Simulation summary

At the r2SCAN level, tetragonal CaLaSn in I4/mmm shows a real part of the dielectric function at 633 nm of 4.5 and an ε″(633 nm) of 17.

At the r2SCAN level, monoclinic N6Sc2TaTi3 in C2/m shows a cell volume per atom of 10.2 Å^3/atom.

According to r2SCAN+rVV10, monoclinic BiIn2MnS6 in P21/m has an in-plane conduction-band effective mass of 1.4 m0, an n-type DOS effective mass of 3.7 m0, an effective conduction band density of states (300 K) of 1.8e+20 per cm³, an energy offset of the next same-spin conduction band of 0.11 eV, a hole effective mass m_p* of 4.5 m0 and a m_h* (∥ layers) of 3.5 m0.

At the r2SCAN+rVV10 shifted to the HSE06 gap level, trigonal F6Hg3S2Te in P-3m1 shows a zero-frequency electronic refractive index of 2.10, an optical permittivity ε_opt of 4.40, a n(589 nm) of 2.27, a double refraction at long wavelengths of 0.353, a refractive-index anisotropy at 589 nm of 0.481 and a photon energy at which the direct absorption coefficient reaches 1 μm⁻¹ of 2.69 eV.

According to r2SCAN, La3N2Se in Cmcm has a paramagnetic Curie temperature θ_p of 102 K.

At the r2SCAN+rVV10 level, triclinic C31H32BrN3O3 in P1 shows a mean atoms-in-molecules (AIM) charge on C of 0.19 e, a mean atoms-in-molecules (AIM) charge on H of 0.04 e, a mean atoms-in-molecules (AIM) charge on O of -1.17 e, a mean atoms-in-molecules (AIM) charge on N of -1.20 e and a mean atoms-in-molecules (AIM) charge on Br of -0.11 e.

At the r2SCAN shifted to the HSE06 gap level, monoclinic FLi4O4V in Cc shows a 589 nm refractive index for polarization 28° off the c-axis of 1.75, a real part of the refractive index for E ∥ b at 589 nm of 1.76 and a RI at 589 nm (vibration direction 28° from a) of 1.77.

According to r2SCAN, tetragonal Ir4Mg3Zr in P4/mmm has a real part of the dielectric function at 633 nm of -0.77 and an ε″(633 nm) of 25.

At the r2SCAN level, trigonal Co3ScZr2 in P-3m1 shows a compression modulus of 127 GPa.

According to r2SCAN+rVV10, LaCu3Te3 in R-3 has an electric field gradient V_zz at La of -0.128 ×10²¹ V/m², a La-site field-gradient asymmetry parameter of 0.00, a size of the La NMR quadrupolar coupling C_Q of 0.638 MHz, a La NQR frequency ν_NQR (highest line) of 0.137 MHz, an electric field gradient V_zz at Cu of -0.85 ×10²¹ V/m² and a Cu-site field-gradient asymmetry parameter of 0.25.

According to r2SCAN+rVV10, tetragonal BiGaSn2 in I-42d has a compression modulus of 44 GPa.

According to r2SCAN+U+rVV10, monoclinic Cl6CrIn2Tl in P21/c has an energy above the convex hull of 41 meV per atom, a ρ of 4.34 g cm⁻³ and a heat of formation with spin-orbit effects included of -1.154 eV/atom.